With SevenNet-l3i5 (machine-learned potential), we obtain for VNbO4 in Imm2, #44 a volume of 19.1 Å^3/atom.
Calculations on Al substituting for Si (next to 1 Mo, 5 Si and 4 W) in W3MoSi8 in Pmmm (1 in 16) with PET-OMat-S (machine-learned potential) yield a ΔE_sub of 0.18 eV.
With PBE, we obtain for TiTa3C3 in R3m, #160 a DOS within ~0.2 eV of EF of 0.472 states/eV per atom.
With rev-vdW-DF2, we obtain for a 2D sheet of CoMoS2Se2 in Cm, #8 (layer count 1) a formation energy per atom of -0.40 eV atom⁻¹.
Calculations on Rb3NaMg4F12 in Im-3m, #229 with SevenNet-0 (machine-learned potential) yield a B0 of 65 GPa.
With PBEsol, we obtain for δ-TiN an a-axis length of 4.211 Å, a density ρ of 5.506 g/cm^3, a mean distance to the closest neighbouring atom of 2.105 Å and a minimum nearest-neighbour distance of 2.105 Å. As measured, it has a = 4.22 Å and a density of 5.43 g/cm³ (theoretical density).
With MACE-MPA-0 (machine-learned potential), we obtain for PdAg2 in C2/m, #12 a formation energy per atom of -0.05 eV atom⁻¹.
Calculations on GeSi5P7N in Pm, #6 with PBE (remark: doubtful: the cell and its end members may not have kept one structure) yield a formation energy referenced to the Pm phases of GeSi5N8 and GeSi5P8 of -111.9 meV/atom.
With PBE, we obtain for the D023 HfAl3 (100) surface (10.0-Å-thick slab) a vacuum work function of 4.26 eV.
Calculations on InGaSe2 in P3m1 with PBE0@PBE yield a calculated VBM–CBM gap of 1.81 eV.
With PBEsol, we obtain for the MnP-type PdGe (010) surface (8.9-Å-thick slab) a surface energy γ of 1.39 J/m2.
Calculations on InGa4P3As2 in Cm with PBEsol yield a formation energy per atom of -0.32 eV atom⁻¹.
Calculations on YAl3PN3 in Cm, #8 with SCAN (remark: doubtful: it includes the strain energy of another functional's geometry) yield a formation energy per atom of -1.38 eV atom⁻¹.
Calculations on the (100) surface of rutile VO2 in P42/mnm (9.1 Å film) with PET-OMat-S (machine-learned potential) yield a surface energy γ of 1.02 J/m2.
Calculations on an As substitutional on Se in NbMoS3Se in P3m1, #156 (1 in every 4 substituted) with PBE+D3(BJ) yield a DOS within ~0.4 eV of EF of 0.406 states/eV per atom.
With r²SCAN+D3(BJ), we obtain for In4TeSeS2 in Cm, #8 an a-axis length of 17.34 Å, a lattice parameter b of 4.023 Å, a unit-cell edge length c of 6.937 Å, a density ρ of 5.068 g/cm^3, a mean distance to the closest neighbouring atom of 2.583 Å and a conventional unit-cell parameter β of 98.65 degrees.
Calculations on the AuGa (100) surface in Pnma, #62 (9.3-Å-thick slab) with PET-MAD-S 1.6 (machine-learned potential) yield a surface energy γ of 0.91 J/m2.
Calculations on the ordered PbS0.5Se0.5 (11-20) surface in R-3m, #166 (8.5-Å-thick slab) with PW91 (remark: doubtful: it includes the strain energy of another functional's geometry) yield a surface energy γ of 0.25 J/m2.
Calculations on GdYN2 in P4/mmm, #123 with PET-OMat-S (machine-learned potential) (remark: without LO-TO splitting) yield a top zone-centre optical mode of 398 cm^-1.
With PBEsol, we obtain for the LiFeP (100) surface in P4/nmm, #129 (3.6-Å-thick slab) (remark: doubtful) a mean distance to the closest neighbouring atom of 2.275 Å, a slab thickness d between the centres of the outermost atoms of 1.953 Å and a minimum nearest-neighbour distance of 2.136 Å.
With rev-vdW-DF2, we obtain for PbBr2 in P63mc, #186 a calculated VBM–CBM gap of 2.42 eV. Measurements on PbBr2 (Pnma) find a band gap of 4.23 eV (from exciton spectrum).
With PBE, we obtain for Hf2GeSiO8 in I-4, #82 a volume of 10.3 Å^3/atom.
With PBE, we obtain for the (010) surface of Ge2Sc2Se2Te3 in Cm (5.7 Å film) an EA of 3.54 eV.
With PET-MAD-S 1.6 (machine-learned potential), we obtain for PbCdSnTe3 in P3m1, #156 a G_Hill of 16.79 GPa, a modulus of elasticity (Hill average) of 44.41 GPa, a C11 of 60.85 GPa, a C12 of 32.30 GPa, a C13 of 31.83 GPa and a C33 of 61.89 GPa.